bare monoclinic ZrO2(-111) substrate, ordered monolayer of the phosphonic acid C11H25O4P (R-PO(OH)2 → RPO3H* + H*, R = 11-hydroxyundecyl, H* on a surface anion); optB88-vdW on rev-vdW-DF2 geometries (remark: this kind of calculation missed its lab check; at one density or more, a proton has passed between the heads, so the equation gives their average form; at one density or more, protons moved, so the layer isn't quite the equation's product); packing density with the lowest energy per molecule (out of 2.25 and 4.51): 2.25 molecules/nm²
gas-phase protolysis Rh(CH2CHCHCH2)Cp + CH3CH2OH → Rh(CH2CHCHCH2)(CH3CH2O) + CpH; transition-state theory with Eckart tunneling on ωB97M-V//ωB97X-D3(BJ) (remark: this method missed its lab check on rates); log10 of the reaction probability per collision (100 °C, high-pressure limit): -24.9; log10 of the reaction probability per collision (200 °C, high-pressure limit): -20.7; log10 of the reaction probability per collision (300 °C, high-pressure limit): -18.0; log10 of the reaction probability per collision (400 °C, high-pressure limit): -16.1